compound, case, method, remark, "initial-state S 2p core-level binding-energy shift relative to the perfect crystal, averaged over 6 atoms 2.4 Å from the defect center [eV]", "initial-state Mo 3d core-level binding-energy shift relative to the perfect crystal, averaged over 6 atoms 3.2 Å from the defect center [eV]", "initial-state S 2p core-level binding-energy shift relative to the perfect crystal, averaged over 3 atoms 4.0 Å from the defect center [eV]"
2H-MoS2, "Nb_Mo center, polytype 2H, measured unit-cell dimensions, charge q = -1", r2SCAN, "such values missed their lab check, which had only other elements", -0.70, -0.49, -0.39